| formula | case | method | remark | result |
|---|---|---|---|---|
| amorphous Si3N4 with surface densities of 4.3 NH2 and 4.3 NH per nm² | HfCl4 adsorbed on a full inhibitor layer of trichloro(propyl)silane (bound by Si(nPr)Cl3 + H* → SiC3H7Cl2* + HCl; 2.6 per nm²), A = 1.16 nm² per cell | r2SCAN+rVV10 | one patch of a glass that a learned potential made; the slab has a lower form | shortest distance from the molecule's Hf to an inhibitor's Cl 3.06 Å; height of the precursor's Hf above the undisturbed layer's top heavy atom -0.2 Å; net Bader charge of the adsorbed molecule -0.02 e |
| the reaction Al(C2H5)Cl2* → AlCl2* + C2H5* on Al-terminated θ-CuAl2(001) | - | harmonic transition-state theory on r2SCAN+rVV10//rev-vdW-DF2 | the same calculation in rev-vdW-DF2 missed its lab check on barriers | log10 of the forward rate constant in s⁻¹ (200 °C) 5.6; log10 of the forward rate constant in s⁻¹ (300 °C) 6.7; log10 of the forward rate constant in s⁻¹ (400 °C) 7.5; log10 of the backward rate constant in s⁻¹ (300 °C, per site at unit coverages) 8.7; log10 of the reaction probability per collision from the gas (300 °C) 0.0 |
| GaF3 in the amorphous phase | reaction GaCl3* → Ga vacancy + GaCl3(g) at a top Ga atom (originally bonded to 5 F), surface area of 1.39 nm² per cell | HSE06-D3(BJ)//r2SCAN+rVV10 | not checked against measurements; one site of one small amorphous model | desorption energy of the etch product 2.09 eV |
| ZrO2:Ba (3.12 cat%) in the monoclinic P21/c phase with compensating V_O on 1.56% of sites | on a (111) polar-phase template at +3% epitaxial strain, in its own energetically favored orientation, one Zr31BaO63 quasirandom configuration | HSE06 on r2SCAN+rVV10 geometries | not checked against measurements | calculated band gap (counting any defect levels) 5.31 eV |
| 4H-SiC | point defect Zn_{i} | HSE | a lower state may be missing; the host's gap may be too narrow; this method missed its lab check | transition level above valence band (+2/0) 2.57 eV; transition level below conduction band (+2/0) 0.57 eV |
| clean α-Al2O3(0001) | surface Al atom (bonded to 3 O, and to Cl of the adsorbate; 0.2 Å above the adsorbate-free surface's top heavy atom) beside intact adsorbed SiCl4, at a coverage of 0.73/nm² | HSE06 ΔSCF on r2SCAN+rVV10 geometries | its lab check passed, but had no case like this; its calibration, in a metal, may not carry over; at best metastable, as a reacted form is lower | core-level Al 2p3/2 binding energy (from the vacuum level of the adsorbate-free surface, calibrated to one measured line) 78.76 eV |
| surface step MoF6* + SiCl3* → MoF5* + SiCl3F* on the silicon-terminated (110) face of Mo3Si | - | optB88-vdW//rev-vdW-DF2 | this method puts whole depositions too far uphill | reaction energy (each species adsorbed separately) -0.30 eV |
| amorphous In-Ga-Zn-O (In:Ga:Zn = 4:2:3) | In atom (neighbours O at 2.04, 2.13, 2.14 and 2.15 Å; nearest metal Ga at 2.90 Å; 1.95 Å from the defect) at an O vacancy (charge +1; the missing O was bonded to 1 In, 1 Ga and 1 Zn; nearest metals Ga at 1.7 Å, In at 2.0 Å, Zn at 2.3 Å, In at 3.2 Å and Zn at 3.4 Å) | LAK on r2SCAN geometries | a learned potential made the glass; this form is never the stable one in HSE06 | net s spin on the atom (in its PAW sphere) 0.024 electrons; net p spin on the atom (in its PAW sphere) 0.038 electrons; net d spin on the atom (in its PAW sphere) 0.012 electrons |
| gas-phase dissociation BH2(vinyl) → BH(vinyl) + H | - | CCSD(T)//ωB97X-D3(BJ) | not checked against measurements | bond dissociation energy at 0 K 4.44 eV |
| gas-phase reaction W(OiPr)6 → W(OiPr)5 + OiPr | - | PBE0-D3(BJ) | - | W-O distance to the leaving ligand in the reactant 1.917 Å; total Wiberg-Mayer bond order to the leaving ligand 0.81; relaxed force constant of the bond that breaks 297 N/m; Bader charge on the leaving ligand in the reactant -0.56 e; electronic dissociation energy to unrelaxed fragments 430 kJ/mol |
| low-density a-InGaZnO4 (ρ = 5.24 g/cm³) | O atom (bonded to 2 In and 2 Zn at 1.89 to 2.38 Å), defect-free, melt-quenched sample 3 | HSE06 on r2SCAN geometries | such values missed their lab check; a learned potential made the glass | quadrupole coupling C_Q of ¹⁷O -2.19 MHz |
| bare (-111) surface of monoclinic ZrO2 | O atom (in HO2; bonded to H and O, and to Zr of the surface) of reacted H2O2 (split into HO2 (on Zr) and H (on O)), at a coverage of 0.75/nm² | r2SCAN ΔSCF on r2SCAN+rVV10 geometries | its lab check passed, but had no case like this; other products may be lower; less sure, as electrons probably drifted into a level that the hole pulls down | core-level O 1s binding energy (from the vacuum level of the adsorbate-free surface, calibrated to one measured line) 538.53 eV; core-level O 1s binding-energy shift (relative to the substrate's own line) 3.38 eV; final-state (screening) part of the O 1s shift (relative to the substrate's own line) 0.90 eV |
| Ge-Si bond breaking by F⁻(aq) in SiGe modeled as a Ge(SiH3)(OH)2-SiH3 cluster | 1 further explicit water, etchant at 1 mol/L, associative path | DLPNO-CCSD(T)/CBS//B3LYP-D4 plus ωB97M-V/SMD solvation | this method missed its lab check; with so few waters the separated reactants lie too high, so the etchant seems too reactive; ωB97M-V's barriers for Ge and SiGe are far above those from measured etch rates | Gibbs energy barrier at 25 °C (largest rise from the reactants or any minimum reached first) 94.6 kJ/mol; log10 of the Eyring rate per bond in s⁻¹ (25 °C, 1 mol/L of etchant) -3.8 |
| the gas-phase dissociation SiMe2(OSiMe3)⁻ → SiMe(OSiMe3)⁻ + CH3 | - | ωB97M-V//ωB97X-D3(BJ) | not checked against measurements | dissociation energy at 0 K 3.23 eV |
| wurtzite AlN with In on 16.7% of the cation sites | (0001) film at -3% biaxial strain, one quasi-random Al40In8N48 cell, lowest unconstrained path found for polarization reversal in 48 formula units | HSE06 on r2SCAN+rVV10 geometries | - | calculated band gap (at the transition state) 3.72 eV |
| gas-phase reaction cyclo[CHCHCHCHCHCHCHCH] → cyclo[CCHCHCHCHCHCHCH] + H | - | a collision-limit estimate on ωB97M-V//PBE0-D3(BJ) with Lindemann falloff | not checked against measurements | log10 of an upper bound on the rate constant in s⁻¹ (300 °C, in 100 Pa of N2) -19.5 |
| the gas-phase ion-pair formation e⁻ + ZrCl(OMe)2 → Zr(OMe)2⁺ + Cl⁻ + e⁻ | - | B2GP-PLYP-D3(BJ)//ωB97X-D3(BJ) | not checked against measurements | thermochemical threshold energy at 0 K 7.67 eV |
| a polycrystalline CsCl-type IrAl interconnect line with a 0.5 nm nonconducting liner | trench twice as deep as wide, 295 K, diffuse walls, grains as long as the conductor is wide | LAK + a Boltzmann-Landauer line model | not checked against measurements; some of the line model's inputs missed their lab checks; the grain boundaries' resistance may not be converged | resistance per length (8 nm wide trench) 16500 Ω/μm; resistance per length (10 nm wide trench) 8030 Ω/μm; resistance per length (15 nm wide trench) 2250 Ω/μm; resistance per length (20 nm wide trench) 931 Ω/μm; resistance per length (50 nm wide trench) 60.9 Ω/μm |
| reactant complex of the gas-phase reaction Ru(dmbd)(CO)2 + Si(OH)(NH2)3 → RuH(OSi(NH2)3)(dmbd)(CO)2 | singlet; second reactant: a molecular model of a silanol on nitride; surface modeled: silicon nitride; dmbd: 2,3-dimethylbutadiene | r2SCAN-D4//ωB97X-D3(BJ) | not checked against measurements | enthalpy at 298 K relative to the separated reactants -114.1 kJ/mol |
| AlN(0001) slab in which three of every four top aluminum atoms carry NH2 and the fourth carries NH3 | full inhibitor layer of butylphosphonic acid (bound by BuPO3H2 → PC4H10O3* + H*), in-plane cell area 1.00 nm², areal density of 4.0 molecules/nm² | r2SCAN+rVV10 | this method missed its lab check on layers' densities and losses; the polar slab has an unscreened field; this layer may not form | mean reaction energy per molecule -1.64 eV; reaction energy of putting back the most weakly held molecule -1.98 eV |
| unsupported 8-cation-layer HfO2 (-101) slab cleaved from the monoclinic P21/c phase | double-sided HF adsorption, 3 per side per 35 Å² cell | r2SCAN+rVV10 | not checked against measurements | spacing between cation layers 1 and 2 (counted from the surface, mean of both faces) 1.959 Å; spacing between cation layers 2 and 3 (counted from the surface, mean of both faces) 1.987 Å; spacing between cation layers 3 and 4 (counted from the surface, mean of both faces) 1.965 Å; spacing between cation layers 4 and 5 (counted from the surface, mean of both faces) 1.968 Å |
| amorphous InZnO_x (In/Zn = 1/3) | O atom (neighbours Zn at 2.00 Å (which has 5 O), In at 2.03 Å (5 O), In at 2.05 Å (4 O); 2.31 Å from the defect) at an O vacancy (charge +2; the missing O was bonded to 2 In and 2 Zn; nearest metals In at 2.1 Å, Zn at 2.6 Å, Zn at 2.6 Å, In at 2.7 Å and Zn at 3.2 Å) | r2SCAN with half a core hole | such values missed their lab check; a learned potential made the glass; includes a lasting rearrangement of the glass | shift of the onset of the O K-edge absorption (relative to the same atom without the defect) -1.07 eV; shift of the centroid of the O K-edge absorption (relative to the same atom without the defect) 0.03 eV |
| the gas-phase ligand exchange MoO2I2 + AlCl3 → MoO2ClI + AlCl2I | - | ωB97X-D3(BJ) | - | reaction entropy at 298 K and 1 bar 16.6 J/(mol K); zero-point contribution to the reaction enthalpy 0.1 kJ/mol |
| a-SiO2 surface with OH coverage of 4.1 nm⁻² | etch step (*O)3Si(OH) + H2O(g) + NH3(g) → (*O)2Si(OH)2 + *OH + NH3(g) (H2O breaking the Si-O back bond, with NH3 as the proton's relay), Si site, reactant r(Si-O) = 1.59, 1.62, 1.64, 1.65 Å, rupture of the 1.62 Å bond, A_cell = 1.45 nm² | HSE06-D3(BJ)//r2SCAN+rVV10 with a CCSD(T) cluster correction | not checked against measurements; one patch of a glass that a learned potential made; one site of one small amorphous model; the surface is metastable, as it has a lower form | co-adsorption energy of both molecules before reaction (negative if bound) -1.48 eV; reaction energy (from the separated reactants to the separated products) 0.27 eV; reaction energy (from the separated reactants to the adsorbed products, before desorption) -0.48 eV |
| one Al atom on free-standing pristine monolayer 1H-MoS2, at 6% biaxial tension | at the transition state for passing through | r2SCAN+rVV10 | - | deformation energy of the sheet 4.45 eV |
| clean Mo(110) surface | reaction MoO2Cl2 → MoO2Cl2* (between the inhibitors) at a full inhibitor layer of butylamine (bound by BuNH2 → C4H10N* + ½ H2; 5.9 per nm²), less one molecule per cell,, 1.54 nm² supercell, gas pressure 10 Pa | transition-state theory on rev-vdW-DF2//r2SCAN+rVV10 | not checked against measurements; from a constrained structure, not a true saddle; the adsorbed precursor is ionized, so this holds only at about one per cell; the inhibitors move aside, over an unknown barrier; the top may be a constrained point on the way into the layer; with estimated vibrations | log10 of the rate constant of the reaction from the adsorbed state in s⁻¹ (400 °C) 1.6 |
| loss of H⁻ from OCH3 on gas-phase electron attachment to leave neutral HCHO | parent molecule: methoxy radical | r2SCAN-D4//ωB97X-D3(BJ) | not checked against measurements | thermochemical threshold energy at 0 K 0.45 eV |
| the reaction H2O* + Br* → HBr* + OH* on Si-terminated tetragonal MoSi2(112) | - | harmonic transition-state theory on RPBE//rev-vdW-DF2 | a lower minimum lies just before the saddle | log10 of the forward rate constant in s⁻¹ (200 °C, per site at unit coverages) 9.0; log10 of the forward rate constant in s⁻¹ (300 °C, per site at unit coverages) 9.4; log10 of the forward rate constant in s⁻¹ (400 °C, per site at unit coverages) 9.7 |
| gas-phase dissociation TiCpH → TiH + Cp | - | r2SCAN-D4//ωB97X-D3(BJ) | not checked against measurements | bond dissociation energy at 0 K 4.16 eV |
| isolated neutral N–Bi atom pair | most stable electronic state found within the spin-unrestricted approach | scalar-relativistic CCSD(T) | unlike r2SCAN's | net number of unpaired spins (0.4 Å apart) 0.00; net number of unpaired spins (0.45 Å apart) 0.00; net number of unpaired spins (0.5 Å apart) 0.00 |
| a free-standing (001) film of 6 cation layers cut from non-polar orthorhombic (Pbcn) Hf0.5Zr0.5O2 | indexed on a 5.0 × 5.7 × 5.2 Å cell, Hf and Zr in alternate planes, bare | HSE06 on r2SCAN+rVV10 geometries | not checked against measurements | surface energy (mean of both faces) 1.58 J/m²; energy relative to the bulk monoclinic (P21/c) phase 548.1 meV per cation; energy of the crystal that it was cut from relative to the bulk monoclinic (P21/c) phase 84.5 meV per cation; magnitude of the difference between its faces' vacuum levels 0.00 eV |
| gaseous GaMe2(OiPr)⁺ | doublet, cation of: isopropoxodimethylgallium | ωB97X-D3(BJ) | - | Hirshfeld charge on the Ga atom 0.65 e; Hirshfeld charge on each methyl ligand -0.02 e; Hirshfeld charge on the isopropoxo ligand 0.39 e; Hirshfeld spin population on the Ga atom 0.01; Hirshfeld spin population on each methyl ligand 0.02; Hirshfeld spin population on the isopropoxo ligand 0.95 |